| compound | case | method | largest ²⁵Mg chemical shielding span Ω [ppm] |
|---|---|---|---|
| chalcopyrite MgGeP2 | element: Mg | an NMR calculation (GIPAW in PBEsol) | 14.3 |